crystal; system; method; remark; initial-state Zn 1s binding-energy shift (relative to its element's mean in the defect-free film) [eV]; initial-state Zn 1s binding-energy shift (relative to the same atom without the defect) [eV]
non-crystalline InGaZnO₄; "Zn atom (bonded to 4 O; 2.67 Å from the defect) at an O vacancy holding two H (charge +2; as one H on metal and a hydroxyl; the missing O was bonded to 3 In and 1 Zn; nearest metals In at 2.0 Å, In at 2.3 Å, In at 2.4 Å, Zn at 2.4 Å and Zn at 3.0 Å)"; DFT-r2SCAN; "not checked against measurements; a learned potential made the glass; without the cell's charged background, about 0.2 eV higher per unit of positive charge; with the core hole its sign may differ"; -0.19; 0.23
a-In–Ga–Zn–O with cation ratio In:Ga:Zn = 2:1:1; "Zn atom (bonded to 3 O; 3.99 Å from the defect) at interstitial H (charge +1; as a hydroxyl; nearest metals Zn at 2.4 Å, Ga at 2.5 Å, In at 2.7 Å, Zn at 2.8 Å and Ga at 3.1 Å)"; DFT-r2SCAN; "not checked against measurements; a learned potential made the glass; without the cell's charged background, about 0.2 eV higher per unit of positive charge; with the core hole its sign may differ"; 0.46; 0.01
a-In–Ga–Zn–O with cation ratio In:Ga:Zn = 1:1:2; "Zn atom (bonded to 4 O; 3.07 Å from the defect) at an O vacancy holding one H (charge -1; as H on metal; the missing O was bonded to 2 Ga and 1 Zn; nearest metals In at 1.8 Å, Zn at 2.1 Å, Ga at 2.7 Å, In at 3.0 Å and Ga at 3.1 Å)"; DFT-r2SCAN; "not checked against measurements; a learned potential made the glass; it may ionize in a larger cell; metals trap two of the electrons, and in HSE06 such forms are almost never as stable as charge +1; without the cell's charged background, about 0.2 eV higher per unit of positive charge; with the core hole its sign may differ"; -0.22; -0.14
a-In–Ga–Zn–O with cation ratio In:Ga:Zn = 4:2:3; "Zn atom (bonded to 4 O; 3.77 Å from the defect) at an O vacancy holding one H (charge +1; as H on metal; the missing O was bonded to 1 In, 1 Ga and 1 Zn; nearest metals Ga at 1.9 Å, Zn at 2.3 Å, In at 2.6 Å, Zn at 3.0 Å and In at 3.5 Å)"; DFT-r2SCAN; "not checked against measurements; a learned potential made the glass; without the cell's charged background, about 0.2 eV higher per unit of positive charge; with the core hole its sign may differ"; 0.10; 0.01
amorphous Ga-Zn-O with Ga:Zn = 1:5; "Zn atom (bonded to 4 O; 2.75 Å from the defect) at an O vacancy holding two H (charge +2; as one H on metal and a hydroxyl; the missing O was bonded to 4 Zn; nearest metals Zn at 2.1 Å, Zn at 2.2 Å, Zn at 2.3 Å, Zn at 2.8 Å and Zn at 3.7 Å)"; DFT-r2SCAN; "not checked against measurements; a learned potential made the glass; without the cell's charged background, about 0.2 eV higher per unit of positive charge; with the core hole its sign may differ"; 0.44; 0.31
a-In–Ga–Zn–O with cation ratio In:Ga:Zn = 1:3:6; "Zn atom (bonded to 4 O; 3.37 Å from the defect) at interstitial H (charge -1; as H on metal; nearest metals Ga at 1.6 Å, Zn at 1.9 Å, Zn at 2.6 Å, Ga at 2.7 Å and Ga at 3.1 Å)"; DFT-r2SCAN; "not checked against measurements; a learned potential made the glass; usually not the lowest form at this charge; without the cell's charged background, about 0.2 eV higher per unit of positive charge; with the core hole its sign may differ"; 0.21; 0.07
amorphous In-Ga-Zn oxide (In:Ga:Zn = 1:1:4); "Zn atom (bonded to 4 O; 2.53 Å from the defect) at interstitial H (charge -1; as a hydroxyl; nearest metals Zn at 2.5 Å, Zn at 2.5 Å, Zn at 2.5 Å, Zn at 2.6 Å and Zn at 3.1 Å)"; DFT-r2SCAN; "not checked against measurements; a learned potential made the glass; metals trap two of the electrons, and in HSE06 such forms are almost never as stable as charge +1; without the cell's charged background, about 0.2 eV higher per unit of positive charge; with the core hole its sign may differ"; 0.18; 0.46
amorphous In-Zn-O with In:Zn = 1:3; "Zn atom (bonded to 4 O; 2.68 Å from the defect) at interstitial H (charge +1; as a hydroxyl; nearest metals Zn at 2.5 Å, Zn at 2.5 Å, Zn at 2.6 Å, Zn at 2.6 Å and Zn at 2.6 Å)"; DFT-r2SCAN; "not checked against measurements; a learned potential made the glass; includes a lasting rearrangement of the glass; without the cell's charged background, about 0.2 eV higher per unit of positive charge; with the core hole its sign may differ"; -0.18; 0.07
a-In–Ga–Zn–O with cation ratio In:Ga:Zn = 5:1:6; "Zn atom (bonded to 4 O; to 5 O without the defect; 2.93 Å from the defect) at an O vacancy (charge 0; the missing O was bonded to 1 In and 3 Zn; nearest metals In at 1.5 Å, Zn at 1.5 Å, Zn at 2.4 Å, Zn at 2.9 Å and In at 3.5 Å)"; DFT-r2SCAN; "not checked against measurements; a learned potential made the glass; it may ionize in a larger cell; with the core hole its sign may differ"; 0.39; 0.69
amorphous In-Ga-Zn oxide (In:Ga:Zn = 1:3:2); "Zn atom (bonded to 5 O; to 4 O without the defect; 2.70 Å from the defect) at interstitial H (charge +1; as a hydroxyl; nearest metals Ga at 2.3 Å, Zn at 2.4 Å, Zn at 2.7 Å, Zn at 2.7 Å and Ga at 3.2 Å)"; DFT-r2SCAN; "not checked against measurements; a learned potential made the glass; without the cell's charged background, about 0.2 eV higher per unit of positive charge; with the core hole its sign may differ"; 0.07; 0.46